compound, space group, case, theory, remark, dissociative chemisorption energy of O₂ with fragments on neighbouring sites at the RPBE level [eV]
LaPd3Sb2, C2/m, (11-3) surface, RPBE, "on (11−3), next to La, Pd and Sb", -3.66